Hf4Ru5Ga (#123) | r2SCAN+SOC | calculated bandgap: 0.00 eV